Computed values

Crystal	Symmetry	System	Functional	Electron affinity [eV]
rhombohedral Ga2AsSb	No. 160	(11-20) surface, 8.3 Å film	GGA-PBE	3.90